Computed values

When AuPO₃ (Pnna) is calculated with HSE06, the calculated VBM–CBM gap is 3.01 eV.

When SiSeBr₂ (Pna2₁) is calculated with HSE06, the calculated VBM–CBM gap is 4.63 eV.